DFT results

Q: What does r2SCAN, intrinsic part, bands filled at 300 K give for TlAg$_2$Na [Pmma]?
A: The intrinsic spin Hall conductivity calculated with r²SCAN is 262 ħ/e S/cm and the σ$_{SH}$ (r2SCAN, spin ∥ spin current) is 288 ħ/e S/cm.

Q: What does r2SCAN+rVV10 give for ZnMg$_2$As$_2$ [I4$_1$/acd]?
A: The density ρ is 3.95 g/cm3, the energy relative to competing phases is 67 meV/atom and the E$_{coh}$ is 2.82 eV per atom.

Q: What does r2SCAN+rVV10 give for TaNa$_3$O$_4$ [C2/c]?
A: The calculated band gap is 5.26 eV.

Task: estimate the r2SCAN, from the elastic constants result for AlGaHgSiAs$_4$ [I-4].
Answer: polycrystalline longitudinal sound velocity 4.77 km/s, polycrystalline transverse sound velocity 2.72 km/s and Debye temperature (T$_D$) derived from the elastic tensor 312 K

Q: What does TASK give for Ga$_5$Zn$_5$SbAs$_4$S$_5$ [Pmm2]?
A: The calculated E$_g$,dir^TASK − E$_g$,fund^TASK is 0.00 eV.

Q: What does Meep, on r2SCAN+U with the gap of HSE06 give for MnNbO4 [P-1]?
A: The extinction ratio of the wire grid at 193 nm is 35.5 dB and the transmittance of the wire-grid polariser at a wavelength of 193 nm is 24 %.

Task: estimate the r²SCAN result for W$_2$Si$_3$O$_{12}$ [P321].
Answer: ω$_{max}$(Γ) without LO-TO splitting 1280 cm⁻¹

Q: What does r²SCAN give for Sc$_3$Y$_2$Se$_5$ [R-3m]?
A: The bulk modulus B$_0$ is 86 GPa.

Q: What does r2SCAN+rVV10 give for Hg$_2$AsF$_6$ [P321]?
A: The volume is 18.8 Å3/atom.

Task: estimate the r²SCAN result for Ni$_2$TcNb$_5$B$_6$ [Amm2].
Answer: net spin moment 0.00 μ_B/atom

Q: What does r2SCAN+U give for CuNiF6 [P-1]?
A: The volume is 10.7 Å3/atom.

Q: What does r2SCAN+rVV10 give for the (11-20) surface of ZnBeSeS [R3m]?
A: The ionization potential (IP) is 6.31 eV.

Q: What does r²SCAN give for V$_4$KO$_{10}$F [Cmc2$_1$]?
A: The volume is 15.1 Å3/atom.

Q: What does AMSET in r2SCAN with spin-orbit coupling give for InAuO$_2$ [R-3m] (temperature: 300, carriers: electrons, doping: 19)?
A: The electron mobility at 300 K (AMSET) is 161 cm²/Vs, the n-type Seebeck coefficient S (10¹⁹ cm⁻³, 300 K, AMSET) is -192 μV K⁻¹ and the (S²σ)_max (n-type, T = 300 K, AMSET) is 6.1 μW/(cm K²).

Q: What does AMSET without the carriers' screening of phonons (r2SCAN's bands fitted to HSE06's, with spin-orbit coupling) give for AlAg$_2$BO$_4$ [I-4]?
A: The Fröhlich scattering fraction for electrons in the impurity-free crystal at 900 K is 98 %, the best-to-worst-axis S²σ ratio at 900 K from AMSET, at the electron concentration that maximizes the best-axis S²σ is 1.2, the AMSET-calculated best-axis power factor (PF) at 900 K, maximized over electron concentration is 3.1 μW/(cm K²), the AMSET n-type conductivity at 900 K for n = 10¹⁹ cm⁻³ is 14 S/cm and the μ$_e$ (n = 10¹⁹ cm⁻³, 900 K, AMSET) is 9 cm²/Vs.

Task: estimate the Meep, on r2SCAN with the gap of HSE06 result for NbSnGaO$_6$ [Pna2$_1$].
Answer: extinction ratio of the wire grid at 193 nm 36.4 dB and transmittance of the wire-grid polariser at a wavelength of 193 nm 25 %